Within r²SCAN, Cu2Au (Cmcm) is found to have a calculated energy band gap of 0.00 eV.
antiperovskite MgCo3C (Pm-3m) was studied in r²SCAN, where its Co–C nearest-neighbor distance equals 1.88 Å and its Mg–Co nearest-neighbor distance equals 2.66 Å.
FeCo₄ (R-3m, #166) was studied in r²SCAN, where its magnetization M equals 2.11 Bohr magnetons per atom. In experiments on Fe0.2Co0.8 (alloy), the saturation moment per atom is 1.95 μB.
Within r²SCAN, Cu2MnS3 (C2/m) is found to have a Cu–S nearest-neighbor distance of 2.24 Å and a Mn–S nearest-neighbor distance of 2.35 Å.
Within r²SCAN, LiBaLuO₃ (Cmcm, #63) is found to have a VB1–VB2 splitting of 0.00 eV.
LaSbO₃ (R3m, #160) was studied in r²SCAN, where its electron DOS mass m_de equals 1.6 m_e, its effective conduction band density of states (300 K) equals 5.3e+19 per cm³, its energy separation to the next conduction band equals 1.32 eV, its hole effective mass equals 4.9 m_e, its valence band DOS mass equals 14 m_e and its N_V (300 K) equals 1.3e+21 per cm³.
Within r2SCAN+rVV10, TlNpBr6 (C2/m) is found to have a b-axis electron effective mass of 6.8 m_e and an electron effective mass along a of 7.3 m_e.
Within r²SCAN, LaCu₄Si₂ (Cmmm, #65) is found to have a La 5d contribution to N(E_F) in states per eV per La atom of 0.49, a La 4f contribution to N(E_F) in states per eV per La atom of 0.078, a Cu 3d contribution to N(E_F) in states per eV per Cu atom of 0.091 and a Si 3p contribution to N(E_F) in states per eV per Si atom of 0.28.
Within r²SCAN, GaV4S8 (F-43m) is found to have a N(E_F) of 0.21 per eV per atom.
Within r²SCAN, EuPtSb (Pnma, #62) is found to have a N(E_F) with SOC of 1.12 per eV per atom.
Mg3Au2 (P-3m1) was studied in r²SCAN, where its plasma frequency ω_p equals 6.54 eV, its rms electron group velocity at E_F equals 9.22 ×10⁵ m/s, its λ × ρ_0 equals 11.2 ×10⁻¹⁶ Ω m², its ħω_p,min equals 6.07 eV, its maximum plasma energy ħω_p equals 6.76 eV and its ρ × λ (best axis) equals 10.8 ×10⁻¹⁶ Ω m².
Within r2SCAN+U, Ba₂UF₈ (I4/mmm, #139) is found to have an atomic volume of 20.2 Å³ per atom.